First-principles data

r²SCAN run on monoclinic BaBiO3 in C2/m, #12 finished: calculated Eg^SOC = 0.00 eV
HSE06 run on rhombohedral Na4BiSc3S8 in R-3m, #166 finished: calculated Eg^SOC = 2.57 eV
r²SCAN run on hexagonal Ti10Si3Sb3 in P-62m, #189 finished: calculated Eg^SOC = 0.00 eV
r2SCAN+U run on hexagonal K5Np3O12 in P-62m, #189 finished: calculated Eg^SOC = 0.00 eV
r²SCAN run on orthorhombic CaAu5Zn2 in Immm, #71 finished: calculated Eg^SOC = 0.00 eV
r²SCAN run on rhombohedral La4Cd2TlIn in R-3m, #166 finished: calculated Eg^SOC = 0.00 eV
r²SCAN run on hexagonal CaPt4In6 in P-6m2, #187 finished: calculated Eg^SOC = 0.00 eV
r²SCAN run on tetragonal La2Pd4ZnSn3 in P-4m2, #115 finished: calculated Eg^SOC = 0.00 eV
HSE06 run on orthorhombic PdTe4 in Pmna, #53 finished: calculated Eg^SOC = 0.00 eV
r²SCAN run on Hf2Zn3Ga3 in Pmmm finished: calculated Eg^SOC = 0.00 eV
r²SCAN run on tetragonal Sr2ZnPtO6 in I4/m, #87 finished: calculated Eg^SOC = 0.00 eV
r²SCAN run on monoclinic W2RhPt2 in C2/m, #12 finished: calculated Eg^SOC = 0.00 eV